{"compound": "In3O2F5", "space_group": "Pnma", "system": "at 300 K", "method": "r²SCAN", "median MFP of heat-carrying phonons [nm]": 15, "median velocity of the phonons responsible for heat conduction [km/s]": 2.6, "median τ of heat-carrying phonons [ps]": 4.6}